Computed values

MGGAC predicts that Pb₃SeTe₂ (space group Immm) has a calculated direct gap E_g,dir of 1.082 eV.

r2SCAN meta-GGA gives a neutral C-on-N antisite in CsNiC2N2Br (space group I4/mmm) (28-atom cell, from the pure elements) an E_f of 3.47 eV.

r²SCAN+SOC gives Ca₃Pd₂Ag(110) surface (space group P4/mmm) (10.0-Å-thick slab) a specific surface energy of 0.71 J/m2.

DFT-LDA predicts that Sc₂InS(11-20) surface (space group R-3m) (7.1-Å-thick slab) has a D(E) averaged from about 0.2 eV below to about 0.2 eV above E_F of 0.776 states/eV per atom.

r2SCAN meta-GGA gives SnCo3Ge2 (space group P6/mmm) a lattice parameter a of 5.121 Å and a c lattice constant of 3.778 Å.

HISS predicts that MgRhSb (space group F-43m) has a calculated band-gap energy of 0.00 eV.

rMGGAC predicts that Te substituting for I in HfBr2I2 (space group P-1) (1 in 12) has a total spin magnetic moment of the cell of 1.011 μ_B and a largest local spin magnetic moment μ_spin of 0.456 μ_B.

optB88-vdW gives oxygen-site bromine (next to 1 Cu) in Ca₂CuO₃ (dicalcium cuprate) (space group Immm) (1/15 substitution) a D(E) averaged from about 0.4 eV below to about 0.4 eV above E_F of 0.180 states/eV per atom.

HSE06 hybrid DFT predicts that AgInSeTe(010) surface (space group Cc) (4.4-Å-thick slab) has a calculated band-gap energy of 2.53 eV.

r2SCAN meta-GGA predicts that Mg₂LaPt₂(100) surface (space group I4/mmm) (8.1-Å-thick slab) (remark: doubtful) has a D(E) averaged from about 0.2 eV below to about 0.2 eV above E_F of 0.443 states/eV per atom.

DFT (PBEsol) predicts that Hf₂ZrC₂N (space group P3m1) has a C33 of 491.6 GPa, a C44 of 203.9 GPa, a ν (Hill average) of 0.195, a polycrystalline P-wave velocity of 6.813 km s⁻¹, a polycrystalline transverse sound velocity of 4.194 km s⁻¹ and a Debye characteristic temperature from elastic data of 599.5 K.

r²SCAN+rVV10 gives a neutral vacant palladium site (11-fold site) in NbPd₅Zn (space group P4/mmm) (periodic cell with 28 atoms) a D(E) averaged from about 0.4 eV below to about 0.4 eV above E_F of 0.243 states/eV per atom.